DFT results

[ωB97M-V//r²SCAN+rVV10 with a CCSD(T) cluster correction] α-cristobalite SiO2(101) with 4.9 ≡Si-OH per nm² (one OH per surface Si bearing it), etch step (*CH2)(*O)2SiF + HF(g) + H2O(g) → (*O)2SiF2 + *CH3 + H2O(g) (HF breaking the Si-C back bond, with H2O as the proton's relay; CH2 in place of one of the site's O neighbours), 1.63 nm² slab cell (remark: r2SCAN+rVV10 missed its lab check on barriers): E_a from the adsorbed state = 2.46 eV, energy of the transition state relative to the isolated reactants = 1.32 eV, activation energy of the reverse reaction, measured from the adsorbed products = 2.36 eV
[r²SCAN with semicore states] amorphous InGaZnO4 (cooled at 270 K/ps), O atom (bonded to 1 In and 3 Zn at 1.88 to 2.16 Å), defect-free, quenched sample 4 (remark: such values missed their lab check; a learned potential made the glass): ¹⁷O NMR quadrupolar coupling parameter C_Q = 2.39 MHz